First-principles data

| formula | space group | system | theory | N(E) within ~0.4 eV of E_F [states/eV per atom] |
|---|---|---|---|---|
| Ta2Mo3 | I4/mmm | - | hybrid DFT (HSE06) | 0.476 |
| Ti4SiC2Sb | P-6m2 | neutral Si-on-C antisite, 32-atom cell | hybrid DFT (HSE06) | 0.391 |